Simulation summary

CH3C(CH3)NC(CH2)NCH(CH2)CH2* → CH3C(CH2)NC(CH2)NCH(CH2)CH2* + H* on the Ni/Si-terminated NiSi(010) surface (lattice parameters b < a < c) by r²SCAN+rVV10//rev-vdW-DF2 (remark: the same calculation in rev-vdW-DF2 missed its lab check) => activation barrier from the adsorbed reactant 0.66 eV
elementary step CH2C* → CHC* + H* on N-covered Ir(111) with 3.9 preadsorbed N atoms per nm², 1.03 nm² surface supercell by RPBE//rev-vdW-DF2 => activation barrier from the adsorbed reactant 1.78 eV, reverse activation barrier from the separately adsorbed products 0.80 eV, energy of the transition state less that on the clean surface, both relative to the gas 0.66 eV
CH3CH2OH* → CH2CH2OH* + H* on Mo(110) already carrying 10.7 × 10¹⁴ CO/cm², 1.12 nm² surface supercell by rev-vdW-DF2 (remark: this method missed its lab check on clean surfaces' barriers; the barrier may be too high, as the path starts above the reactants' lowest state) => activation barrier from the adsorbed reactant 1.14 eV, reverse activation barrier from the separately adsorbed products 0.94 eV, energy of the transition state relative to the gas-phase reactant 0.65 eV, energy of the transition state less that on the clean surface, both relative to the gas 0.94 eV
HCOOH* → HCOO* + H* on Ru(0001) with 3.1 Me-amd per nm², 1.59 nm² cell, Me-amd: N,N'-dimethylacetamidinate by r²SCAN+rVV10//rev-vdW-DF2 (remark: the same calculation in rev-vdW-DF2 missed its lab check on clean surfaces' barriers; the top lies below the separated reactants or products) => activation barrier from the adsorbed reactant -0.10 eV, reverse activation barrier from the separately adsorbed products 1.35 eV
reaction Mo(Cp)* → Mo(cyclo[CCHCHCHCH])* + H* on Mo/Si-terminated tetragonal MoSi2(110) by rev-vdW-DF2 (remark: this method missed its lab check) => activation barrier from the adsorbed reactant 0.77 eV
the reaction Hf(HF)(NH)F* → Hf(NH)F* + HF* on Hf/N-terminated HfN(100) by r²SCAN+rVV10//rev-vdW-DF2 (remark: the same calculation in rev-vdW-DF2 missed its lab check; freeing the products takes more than this barrier; a reactant or product has no intact minimum) => activation barrier from the adsorbed reactant 0.36 eV
reaction Ti(CH3)2Cp2* → Ti(cyclo[CCHCHCHCH])(CH3)2(Cp)* + H* on Si/Ti-terminated Ti5Si3(0001) by RPBE//rev-vdW-DF2 (remark: the program warned about an electronic state; the barrier may be too low, as DFT didn't follow the whole path) => activation barrier from the adsorbed reactant 0.74 eV, energy of the transition state relative to the gas-phase reactant 0.59 eV
surface reaction COOH* → CO2* + H* over θ-CuAl2(101) (Al/Cu termination) by RPBE//rev-vdW-DF2 => activation barrier from the adsorbed reactant 0.96 eV
CHCHC(ads) → CCHC(ads) + H(ads) on HfSi(210) (Si termination, b < c < a setting) by RPBE//rev-vdW-DF2 => activation barrier from the adsorbed reactant 1.25 eV
reaction ScCp2Cl* → Sc(cyclo[CCHCHCHCH])CpCl* + H* on Al/Sc-terminated Al3Sc(111) precovered with 10.3 Sc per nm², 2.03 nm² surface supercell by optB88-vdW//rev-vdW-DF2 (remark: the same calculation in rev-vdW-DF2 missed its lab check on clean surfaces' barriers; the program warned about an electronic state; an adsorbed state may be short-lived; it may split as it lands; the surface itself rearranges) => activation barrier from the adsorbed reactant 0.17 eV
the reaction AlH3(N(CH3)3)* → AlH2(N(CH3)3)* + H* on Al/Rh-terminated RhAl(110) precovered with 11.9 F per nm², 1.01 nm² cell by rev-vdW-DF2 (remark: this method missed its lab check on clean surfaces' barriers; the surface itself rearranges; the layer rearranges into a lower form than its reference; an adsorbed state may be short-lived; it may split as it lands; the layer has a lower arrangement that the search missed; the saddle has no imaginary mode on a rigid slab; counts from the reactant's rearranged layer; may include a further rebuilding of the surface; the saddle is mainly another motion than the bond's breaking) => activation barrier from the adsorbed reactant 0.19 eV
the reaction AlCl3* → AlCl2* + Cl* on Rh(100) by RPBE//rev-vdW-DF2 (remark: it probably has a faster way to split) => activation barrier from the adsorbed reactant 0.06 eV, energy of the transition state relative to the gas-phase reactant -1.14 eV
reaction AlH(EtCp)* → AlH* + (EtCp)* on Al-terminated Ni2Al3(10-11) by optB88-vdW//rev-vdW-DF2 (remark: the same calculation in rev-vdW-DF2 missed its lab check) => activation barrier from the adsorbed reactant 0.39 eV
elementary step Si3H8* → SiH3SiH2* + SiH3* on the Co/Si termination of CoSi(100) in the presence of 13.7 preadsorbed Si atoms/nm², 1.17 nm² surface supercell by r²SCAN+rVV10//rev-vdW-DF2 (remark: the same calculation in rev-vdW-DF2 missed its lab check on clean surfaces' barriers; the slab's lower magnetic state isn't used) => activation barrier from the adsorbed reactant 0.95 eV, reverse activation barrier from the separately adsorbed products 2.23 eV, energy of the transition state relative to the gas-phase reactant 0.40 eV
the reaction Zr(CH3O)(MeCp)2(CH3)* → Zr(CH3O)(MeCp)(CH3)* + (MeCp)* on Al-terminated D023-ZrAl3(110) by r²SCAN+rVV10//rev-vdW-DF2 (remark: the same calculation in rev-vdW-DF2 missed its lab check; the saddle is mainly another motion than the bond's breaking) => activation barrier from the adsorbed reactant 0.91 eV, energy of the transition state relative to the gas-phase reactant -0.51 eV
the reaction Ni(CH2CHCH2)(Cp)* → Ni(CH2CHCH)(Cp)* + H* on Si-terminated NiSi2(111) precovered with 5.2 H per nm², 1.15 nm² cell by optB88-vdW//rev-vdW-DF2 (remark: the same calculation in rev-vdW-DF2 missed its lab check on clean surfaces' barriers) => activation barrier from the adsorbed reactant 1.22 eV, energy of the transition state relative to the gas-phase reactant -0.45 eV
reaction cyclo[CH(SiCl2)CHCHCHCH]* → cyclo[CH(SiCl)CHCHCHCH]* + Cl* on Si-terminated Mo5Si3(110) by optB88-vdW//rev-vdW-DF2 (remark: the same calculation in rev-vdW-DF2 missed its lab check; the barrier may be too low, as DFT didn't follow the whole path) => activation barrier from the adsorbed reactant 0.44 eV
reaction Co(acac)2* → Co(CH3C(O)CC(CH3)O)(acac)* + H* on Co/Si-terminated CoSi2(110), acac: acetylacetonate by rev-vdW-DF2 (remark: this method missed its lab check) => activation barrier from the adsorbed reactant 1.27 eV, energy of the transition state relative to the gas-phase reactant -1.81 eV
elementary step SiH3N(CH3)2* → N(CH3)2* + SiH3* over the Si termination of Mo3Si(110) in the presence of preadsorbed chlorine (8.9 atoms/nm²), 1.35 nm² surface supercell by RPBE//rev-vdW-DF2 (remark: the surface itself rearranges; the layer rearranges into a higher form than its reference, and a lower one may exist; the reactant is unbound in this method, so this means little) => activation barrier from the adsorbed reactant 4.42 eV
CHCHCCHCHCC(ads) → CHCHCCHCH(ads) + C2(ads) on NiAl(100) with Al termination by optB88-vdW//rev-vdW-DF2 (remark: the same calculation in rev-vdW-DF2 missed its lab check) => activation barrier from the adsorbed reactant 1.04 eV
the reaction cyclo[CH2CH2CH2CH2CH2CH2CHCH]* → cyclo[CH2CH2CH2CHCH2CH2CHCH]* + H* on Al/Cu-terminated η2-CuAl(001) (axes b < c < a) by rev-vdW-DF2 (remark: this method missed its lab check) => activation barrier from the adsorbed reactant 2.15 eV, energy of the transition state relative to the gas-phase reactant 0.77 eV
the reaction Al(C2H5)F* → AlF* + C2H5* on Al/Ru-terminated RuAl(110) by optB88-vdW//rev-vdW-DF2 (remark: the same calculation in rev-vdW-DF2 missed its lab check) => activation barrier from the adsorbed reactant 0.19 eV
reaction TaH3(cyclo[CCHCHCHCH])(Cp)* → TaH3(Cp)* + cyclo[CCHCHCHCH]* on N-terminated ε-TaN(10-11) by optB88-vdW//rev-vdW-DF2 (remark: the same calculation in rev-vdW-DF2 missed its lab check; an adsorbate's ring lies on the surface, and has nearly left its metal; the saddle has no imaginary mode on a rigid slab; the barrier may be too low, as DFT didn't follow the whole path) => activation barrier from the adsorbed reactant 1.18 eV
elementary step HCl* → Cl* + H* over the silicon-terminated (112) facet of tetragonal WSi2 with nitrogen preadsorbed at 7.2 atoms nm⁻², 1.24 nm² surface supercell by rev-vdW-DF2 (remark: this method missed its lab check on clean surfaces' barriers; the surface itself rearranges; an adsorbed state may be short-lived; the saddle has no imaginary mode on a rigid slab) => activation barrier from the adsorbed reactant 0.11 eV